formula, symmetry, system, functional, remark, result
TaW2S4Se2, P3m1, +1.5% equibiaxial strain in (0001), rev-vdW-DF2, -, "density of states within about 0.2 eV of the Fermi level 0.294 states/eV per atom; energy relative to the unstrained cell 6.293 meV/atom; mean in-plane stress, positive in tension 3.523 GPa"
Pb3Mg3SSe5, P3m1, -, HSE06, -, theoretical smallest direct gap 1.405 eV; hole mass (harmonic mean over directions) 0.264 m_e
Pb7S5Se2, C2/m, -, r2SCAN, doubtful, hole mass (harmonic mean over directions) 0.148 m_e
Au6Si, P4/mmm, -, PBEsol, doubtful, density of states within about 0.2 eV of the Fermi level 0.329 states/eV per atom
TiRu5Al4, P4/mmm, external pressure of 5 GPa, M06-SX, -, density of states within about 0.2 eV of the Fermi level 0.335 states/eV per atom
Pb2CdSeTe2, I4/mmm, -, AM05, -, density of states within about 0.2 eV of the Fermi level 0.124 states/eV per atom
PtNiCu3Al5, Cm, -, LAK, -, theoretical band gap 0.00 eV
ScZn3AlO6, R3m, external pressure of 3 GPa, AM05, -, theoretical band gap 2.17 eV
CO2, P42/mnm, at 2 GPa, rVV10, -, lowest optical phonon at the zone centre (negative if imaginary) 131.3 cm⁻¹
TaMoSi2C4, P3m1, external pressure of 2 GPa, r2SCAN, -, volume 11.7 Å³/atom
K3Na2AuO2Te, P-4m2, "ε_biax = +2% in the (001) plane, all other strains zero", r2SCAN+D4, -, "hole mass (harmonic mean over directions) 1.644 m_e; energy relative to the unstrained cell 3.994 meV/atom; mean in-plane stress, positive in tension 1.145 GPa"
Y4PSe2S, P2/m, -, r2SCAN, -, reflectance at 589 nm 41.15 %; refractive index at 589 nm 0.970; extinction coefficient at 589 nm 1.647; refractive index at 193 nm 2.172; extinction coefficient at 193 nm 1.746
Hf4MoSe5Te5, P3m1, -, HSE06, -, theoretical band gap 0.00 eV
As8Te3, R-3m, external pressure of 2 GPa, v2-sregTM, "doubtful: the k-mesh, or the interpolation on it, may be too coarse", density of states within about 0.4 eV of the Fermi level 0.217 states/eV per atom
ordered ZnGa0.5In0.5, Pmma, in the Zn2GaAl lattice, PBEsol, -, mean distance to the nearest neighbour 2.667 Å; mean distance from the In site to its 12 nearest neighbours 2.877 Å
Fe4Cu3Pt2, Imm2, -, HSE06, -, volume 13.3 Å³/atom